Calculated properties

| crystal | symmetry | system | functional | remark | result |
|---|---|---|---|---|---|
| Ba<sub>3</sub>Lu<sub>4</sub>O<sub>9</sub> | R32, No. 155 | - | r2SCAN | - | electronic permittivity 4.03; refractive index 2.01; birefringence 0.044; reflectance below the gap 0.112; electronic polarisability 31.0 Å³ per formula unit; highest polar longitudinal frequency 690 cm-1 |
| Sr<sub>2</sub>(O<sub>2</sub>)F<sub>2</sub> | C2/m, No. 12 | - | r2SCAN | - | nearest neighbours (O–O) 1.49 Å; nearest neighbours (Sr–F) 2.51 Å |
| TmPdAs | Pnma, No. 62 | - | r2SCAN+SOC | The undoped crystal's own electrons and holes change the coefficient by 10 μV/K or more up to 10¹⁹ per cm³ at 300 K, up to 10²⁰ at 600 K and up to 10²⁰ at 900 K, and the second set's often at heavier doping and lower temperature too. Those values, of which some even have their sign reversed, hang on the gap, and on giving electrons and holes the same relaxation time. r2SCAN usually makes a gap too narrow. In the DFT code and without spin-orbit coupling, HSE06 gives these bands no gap | undoped Seebeck coefficient (a, 300 K) -45 μV/K; undoped Seebeck coefficient (a, 600 K) -80 μV/K; undoped Seebeck coefficient (a, 900 K) -80 μV/K; undoped Seebeck coefficient (b, 300 K) 15 μV/K; undoped Seebeck coefficient (b, 600 K) 14 μV/K; undoped Seebeck coefficient (b, 900 K) 9 μV/K |
| Sm<sub>3</sub>AlC | Pm-3m, No. 221 | conduction electrons | r2SCAN+SOC | The undoped crystal's own electrons and holes change the coefficient by 10 μV/K or more up to 10²¹ per cm³ at 300 K, up to 10²¹ at 600 K and up to 10²¹ at 900 K, and the second set's often at heavier doping and lower temperature too. Those values, of which some even have their sign reversed, hang on the overlap, and on giving electrons and holes the same relaxation time. r2SCAN can close a real gap | highest power factor over relaxation time (300 K) 10 ×10¹⁰ W/(m K² s); highest power factor over relaxation time (600 K) 17 ×10¹⁰ W/(m K² s); highest power factor over relaxation time (900 K) 13 ×10¹⁰ W/(m K² s) |
| AuGeAs | C2 | holes | HSE06+SOC | - | Seebeck coefficient at 300 K (doping 1e+18 per cm³) 428 μV/K; Seebeck coefficient at 300 K (doping 1e+19 per cm³) 240 μV/K; Seebeck coefficient at 300 K (doping 1e+20 per cm³) 96 μV/K; Seebeck coefficient at 300 K (doping 1e+21 per cm³) 40 μV/K |
| Ca<sub>3</sub>P<sub>3</sub>N<sub>7</sub> | P2/c, No. 13 | - | r2SCAN | - | electronic permittivity 4.34; ionic permittivity 13.0; refractive index 2.08; birefringence 0.084; reflectance below the gap 0.123; electronic polarisability 20.2 Å³ per formula unit |
| ZrCoBi | F-43m, No. 216 | - | HSE06+SOC | - | undoped carriers of each sign (600 K) 1.3e+15 per cm³; undoped carriers of each sign (900 K) 1.5e+17 per cm³ |
| LuSBr | Pmmn | at 600 K | r2SCAN+rVV10 | - | median free path (heat carriers) 11 nm; median speed (heat carriers) 1.8 km/s; median lifetime (heat carriers) 6.4 ps |